crystal  symmetry  case  functional  remark  result
zincblende indium(III) phosphide  -  indium-site gadolinium (Gd<sub>In</sub>), with the pure elements as reservoirs  HSE06 hybrid DFT  the guest's 4f shell is frozen; not checked against measurements  ΔH<sub>f</sub> (E<sub>F</sub> = E<sub>VBM</sub> + E<sub>g</sub>/2) -1.24 eV; thermodynamically stable charge state at E<sub>F</sub> = E<sub>VBM</sub> + E<sub>g</sub>/2 0.00 e; formation energy at the VBM for charge state 0 -1.24 eV
amorphous Si<sub>2</sub>N<sub>2</sub>O with surface concentrations [NH<sub>2</sub>] = 1.7 nm⁻², [OH] = 3.4 nm⁻² and [NH] = 3.4 nm⁻²  -  etch step (*NH)2(*O)SiF + HCl(g) → (*NH)(*O)SiClF + *NH2 (HCl breaking the Si-N back bond), at the Si that starts bonded to F at 1.59, O at 1.64, N at 1.69 and N at 1.71 Å, whose 1.71 Å bond breaks, 1.18 nm² cell  r2SCAN+rVV10  its edge-sharing tetrahedra may be unusually reactive; one patch of a glass that a learned potential made; one site of one small amorphous model; the surface is metastable, as it has a lower form  newly formed Si–Cl bond distance in the product state 2.05 Å; newly formed N–H bond distance in the product state 1.01 Å
gas-phase reaction e + GaF<sub>2</sub>I → GaFI + F⁺ + 2e  -  -  B2GP-PLYP-D3(BJ)//ωB97X-D3(BJ)  not checked against measurements  thermochemical threshold at 0 K 22.45 eV
a-Ga-Zn-O (cation ratio Ga:Zn = 2:1)  -  Ga atom (with a share of the trapped electrons; neighbours O at 1.88, 1.89 and 1.90 Å; nearest metal Ga at 2.42 Å; 3.06 Å from the defect) at an O vacancy holding one H (charge -1; as H on metal; the missing O was bonded to 3 Ga; nearest metals Ga at 1.8 Å, Ga at 2.4 Å, Ga at 2.5 Å, Ga at 2.6 Å and Zn at 3.0 Å)  r2SCAN meta-GGA  not checked against measurements; a learned potential made the glass; metals trap two of the electrons, and in HSE06 such forms are almost never as stable as charge +1; without the cell's charged background, about 0.2 eV higher per unit of positive charge; with the core hole its sign may differ  initial-state Ga 1s binding energy relative to the average for gallium in the defect-free film -0.09 eV; initial-state chemical shift of the Ga 1s XPS binding energy from the same atom's defect-free value -0.07 eV
a-In-Zn-O (cation ratio In:Zn = 1:1)  -  O atom (bonded to 4 In at 2.08 to 2.49 Å), defect-free, quenched sample 1  HSE06 on r2SCAN geometries  such values missed their lab check; a learned potential made the glass  ¹⁷O quadrupolar coupling constant C_Q 2.85 MHz
reaction Mo(PhMe)2(g) + 6 CH3CH(CH3)OH(g) → Mo(s) + 6 CH3C(CH3)O(g) + 14/3 CH3CHCH2(g)  -  -  CCSD(T) with measured sublimation enthalpies  -  ΔH<sub>rxn</sub>(298 K) 2.01 eV
La<sub>3</sub>V<sub>2</sub>N<sub>6</sub>  I4/mmm  r2SCAN structure  r2SCAN meta-GGA  -  ρ₀λ product along a (constant mean free path approximation) 22.0 ×10⁻¹⁶ Ω m²; c-axis ρ₀λ figure of merit in the constant-mean-free-path approximation 213 ×10⁻¹⁶ Ω m²; ρλ product (constant mean free path, from the direction-averaged conductivity) 31.4 ×10⁻¹⁶ Ω m²
reaction Ru(dmbd)(CO)3* → Ru(dmbd)(CO)2* + CO* on Ru(0001) precovered with 10.1 H per nm²  -  1.59 nm² cell, dmbd: 2,3-dimethylbutadiene  rev-vdW-DF2  the search may have missed a lower arrangement of the layer  breaking Ru-C bond distance at the TS 2.19 Å; magnitude of the TS imaginary frequency with the slab atoms held fixed 13 cm-1; net adsorbate charge at the transition state from Bader analysis -0.77 e; ZPE correction to E<sub>a</sub>,fwd 0.02 eV
4H-SiC  P63mc  Ru on Si's site, in its lowest form at each charge  HSE06 hybrid DFT  not checked against measurements  algebraically smallest eigenvalue of P<sub>ij</sub>, the elastic dipole tensor, in the 0 charge state (positive if the crystal expands) 7.2 eV; P<sub>2</sub> (q = 0), elastic dipole tensor eigenvalue with P<sub>1</sub> ≤ P<sub>2</sub> ≤ P<sub>3</sub> (positive for expansion) 7.2 eV; maximum eigenvalue of the elastic dipole tensor P<sub>ij</sub> for q = 0 (positive = expansive) 7.5 eV
the reaction HCOO* → HCO* + O* on Ir(211)  -  -  rev-vdW-DF2  this method missed its lab check  energy barrier for the surface reaction from the adsorbed initial state 1.34 eV
lithium tantalate  R3c  LiNbO3-type structure, in tension along [2-1-13], other stresses relaxed  RPBE  not checked against measurements  critical engineering strain ε<sub>c</sub> at peak tensile stress 6.2 %
α-cristobalite SiO<sub>2</sub> cut along the (101) plane and hydroxylated to 4.9 Q³ Si–OH groups per nm²  -  etch step (*O)3Si(NH2) + HCl(g) → (*O)2SiCl(NH2) + *OH (HCl breaking the Si-O back bond), 1.63 nm² cell  HSE06-D3(BJ)//r2SCAN+rVV10  -  calculated electronic band gap of the thin slab prior to the step, with surface states included 6.97 eV; slab HOMO energy vs. vacuum before the reaction step -8.25 eV; E<sub>LUMO</sub> − E<sub>vac</sub> of the slab before reaction -1.28 eV; calculated electronic band gap of the thin slab in the transition structure, with surface states included 6.48 eV; calculated E<sub>gap</sub> (thin slab, incl. surface states, products adsorbed) 6.77 eV
HfO2  Pca21  Mg on Hf's site next to Si on Hf's site, in its lowest form at each charge  DD-r2SCAN  its two charges lie on unlike sites or axes; not checked against measurements  trap level E<sub>t</sub> − E<sub>v</sub> (−2/−3) 5.60 eV; pressure dependence of the (-2/-3) level above E<sub>V</sub>, d(E<sub>T</sub> − E<sub>V</sub>)/dP 56 meV/GPa; pressure coefficient of the energy separation from the (-2/-3) level up to the CBM -45 meV/GPa
clean, distorted cubic TaN(100) surface  -  F atom (in C4F6; bonded to C; F-C 1.29 Å; one of 2 alike) of reacted octafluorocyclobutane (split into C4F6 (on Ta) and 2 × F (on Ta)), coverage 0.65 per nm²  r2SCAN ΔSCF on r2SCAN+rVV10 geometries  not checked against measurements; the thin slab distorts; the surface is metastable, as it has a lower form; the slab is probably too thin, so it may be 0.4 eV off; other products may be lower  F 1s binding energy shift relative to F bonded to C in gas-phase C<sub>4</sub>F<sub>8</sub> (work function of the adsorbate-free surface added) -2.20 eV; initial-state F 1s chemical shift referenced to C-bonded F in the free C<sub>4</sub>F<sub>8</sub> molecule, after adding the surface's pre-adsorption work function 0.18 eV; final-state contribution to the F 1s core-level shift relative to F bonded to C in gas-phase C<sub>4</sub>F<sub>8</sub>, with the work function of the adsorbate-free surface added -2.38 eV
otherwise clean Si(001)-(2×1) with a Ge top layer  -  reaction PHC(CH3)3* → PC(CH3)3* + H* (decomposition of an adsorbed fragment; the group's H moves to a surface Ge atom that is three or more bonds from its site, and its P atom bonds to a surface Ge atom that is two bonds from its site) at the two atoms of one dimer (Ge-PHC(CH3)3 and Ge-H), 2.36 nm² cell  transition-state theory on HSE06-D3(BJ)//r2SCAN+rVV10  r2SCAN+rVV10 missed its lab check on barriers  log k (base 10, s⁻¹), 400 °C 2.4; log k (base 10, s⁻¹), 600 °C 4.8; log k (base 10, s⁻¹), 800 °C 6.3; log k (base 10, s⁻¹), 1000 °C 7.3
O(ads) on bare p(2×2) Ge(100) with buckled Ge–Ge dimers  -  coverage 0.78 per nm²  ωB97M-V//r2SCAN+rVV10  the same calculation in r2SCAN+rVV10 missed its lab check; a bond of the surface opens  E<sub>slab</sub>+ads − E<sub>slab</sub> − E<sub>ads</sub>,free -5.33 eV; E<sub>ads</sub> (vs. ½ O<sub>2</sub>) -2.65 eV